SevenNet-l3i5+D3(BJ) (machine-learned potential) gives SiP (R3m) (+2% uniaxial strain along [1-100]) a strain energy per atom of 3.037 meV/atom and a uniaxial stress σ (positive in tension) of 2.499 GPa. DFT-PBEsol gives AgAuCuVTe4 (P222) an E_f of -0.15 eV per atom. PBEsol+D3(BJ) gives CaMgAu2Sn (F222) a D(E) averaged from about 0.4 eV below to about 0.4 eV above EF of 0.502 states/eV per atom. PET-OMat-S (machine-learned potential) gives CoPdNi4 (P3m1) (+1.2% [11-20] uniaxial strain) a strain energy per atom of 1.144 meV/atom and a uniaxial stress σ (positive in tension) of 2.588 GPa. DFT-HSE06 predicts that Cd3SbClI2 (Pm) has an E_f of -0.66 eV per atom. MACE-MPA-0 (machine-learned potential) predicts that Ca4BiS2Br (I4/mmm) has a C44 of 18.56 GPa, a largest normal-mode wavenumber at the simulation cell's Brillouin-zone center of 243.7 cm⁻¹, a Poisson's ratio from the Hill-averaged bulk and shear moduli of 0.246, a polycrystalline longitudinal sound velocity of 4.450 km s⁻¹, a transverse elastic wave velocity in the polycrystal of 2.582 km s⁻¹ and a Debye temperature (elastic) of 281.8 K. MACE-MPA-0+D3(BJ) (machine-learned potential) gives GeCu2O4 (C2/c) (+2.4% [100] uniaxial strain) a volume per atom of 11.1 Å3/atom. DFT-r2SCAN gives ZrNi4Sn (F-43m) a lowest ω_opt(Γ) (< 0 if imaginary) of 58.46 cm⁻¹. DFT-PBEsol gives MnAgF6 (R-3) (remark: doubtful) a density of 4.487 g/cm³ and an a of 5.041 Å. TM gives Sr2AgAs (R-3m) an effective mass of electrons of 0.23 mₑ. r2SCAN+D3(BJ)-ATM predicts that BaGeTeO6 (P-6c2) has an effective mass of electrons of 0.50 mₑ. DFT-r2SCAN predicts that Sc3Au2Zn3 (P-62m) has an E_f of -0.55 eV per atom. DFT-PBEsol predicts that In6NP4As (R3) ((0001)-plane biaxial strain: +2%) has a lowest ω_opt(Γ) (< 0 if imaginary) of 51.52 cm⁻¹. DFT-PBEsol gives Hf4Ga2CN (P-3m1) a C44 of 118.2 GPa, a Poisson's ratio from the Hill-averaged bulk and shear moduli of 0.227, a polycrystalline longitudinal sound velocity of 5.041 km s⁻¹, a transverse elastic wave velocity in the polycrystal of 2.995 km s⁻¹ and a Debye temperature (elastic) of 395.8 K. DFT-HSE06 predicts that KRb2CuO2 (I4/mmm) has a computed Eg of 2.47 eV. DFT-PBEsol gives RbScSe2 (R-3m) an εs of 15.2.